We ran r²SCAN on W3Ta [Pm-3n, #223] and found that its E_f is 0.13 eV/atom.

We ran r²SCAN on Mg3Be3Se4Te2 [P3m1, #156] and found that its E_f is -0.93 eV/atom.

We ran HSE06 on TaPdS2 [P-6m2, #187] and found that its E_f is -0.92 eV/atom.

When Heusler VRu2Ga is calculated with rSCAN, the E_f is -0.56 eV/atom.

When Na2CdCl2Br2 [I4/mmm, #139] is calculated with HSE06, the E_f is -1.43 eV/atom.

When hexagonal perovskite Ba5Nb4O15 is calculated with PBEsol, the E_f is -3.02 eV/atom.

We ran SOGGA on Ge2Si5C [Pmm2] and found that its E_f is 0.18 eV/atom.

We ran PET-OMAD-S (machine-learned potential) on In4AuSb5 [Imm2, #44] and found that its E_f is 0.02 eV/atom.